- orthorhombic ordered CdSe0.4Te0.6 (Imm2, #44), (100) face, t_film = 4.5 Å: PET-OMat-S (machine-learned potential) γ_surf 0.17 J/m^2
- tetragonal Ti3TaRu2 (P4/mmm, #123), (110) face, t_film = 8.6 Å: SOGGA (remark: doubtful: it includes the strain energy of another functional's geometry) γ_surf 2.68 J/m^2
- orthorhombic ScHfGe4 (Amm2, #38), (110) face, t_film = 8.0 Å: r²SCAN γ_surf 1.30 J/m^2
- AlB2As3 (I-4m2), (100) surface, 7.1 Å film: r²SCAN γ_surf 1.00 J/m^2
- orthorhombic La2AgCu (Pmn2_1, #31), (010) face, t_film = 22.4 Å: PBEsol γ_surf 1.04 J/m^2
- cubic TiIrPdCu (F-43m, #216), (110) face, t_film = 4.3 Å: HSE12s (remark: doubtful: it includes the strain energy of another functional's geometry) γ_surf 1.97 J/m^2
- tetragonal LaGaAl3 (I4mm, #107), (100) face, t_film = 8.5 Å: r²SCAN γ_surf 0.96 J/m^2
- trigonal CoPdNi4 (P3m1, #156), (11-20) face, t_film = 7.6 Å: r²SCAN (remark: doubtful: it includes the strain energy of another functional's geometry) γ_surf 2.05 J/m^2
- orthorhombic Ga2BN2P (Imm2, #44), (100) face, t_film = 4.8 Å: r²SCAN γ_surf 1.37 J/m^2
- hexagonal TiZn3 (P6_3/mmc, #194), (0001) face, t_film = 4.3 Å: vdW-DF-C09 γ_surf 1.94 J/m^2
- trigonal ordered ZnS0.25Se0.75 (P3m1, #156), (11-20) face, t_film = 5.9 Å: PBEsol+D3(BJ) (remark: doubtful: it includes the strain energy of another functional's geometry) γ_surf 0.71 J/m^2
- tetragonal LaBi3 (I4/mmm, #139), (100) face, t_film = 11.8 Å: r²SCAN+SOC (remark: doubtful: it includes the strain energy of another functional's geometry) γ_surf 0.51 J/m^2
- trigonal SrLa2 (P-3m1, #164), (10-10) face, t_film = 16.4 Å: HSE12s (remark: doubtful: it includes the strain energy of another functional's geometry) γ_surf 0.62 J/m^2
- Mo3Pd2N (P4132), (001) surface, 6.8 Å film: PBEsol γ_surf 2.97 J/m^2
- orthorhombic Fe5Ir (Cmmm, #65), (010) face, t_film = 8.6 Å: r²SCAN γ_surf 2.60 J/m^2
- YNiSiN (P4/nmm), (100) surface, 9.0 Å film: mBEEF (remark: doubtful: it includes the strain energy of another functional's geometry) γ_surf 1.73 J/m^2